Computed values

We ran transition-state theory on rev-vdW-DF2//r²SCAN+rVV10 (no better than guessing on published processes) on the initial uptake of MoO2Cl2 with no inhibitor on bare Mo(110) versus bare amorphous HfO2 (precursor pressure at the surface 10 Pa) (remark: this method missed its lab check on sticking probabilities; first steps on ideal surfaces, not a film's selectivity; one patch of a glass that a learned potential made; the limits are for a further step that takes 1 s or no time; this approach missed its lab check on selectivity; uptake on Mo(110) may be too high; uptake on bare HfO2 may be too high) and found that its lower limit of log10 of the uptake rate on Mo(110) over that on bare HfO2 (550 °C) is 0.0 and its upper limit of log10 of the uptake rate on Mo(110) over that on bare HfO2 (550 °C) is 3.3.